Simulation summary

[PET-OMat-S (machine-learned potential)] Co3Al2Fe (P-3m1): shear sound speed (polycrystalline) = 3.820 km/s, θ_D^el = 559.3 K
[DFT (LDA)] Mg10CdPb (#189), (10-10) face, d_slab = 14.3 Å: E_vac − E_F = 2.98 eV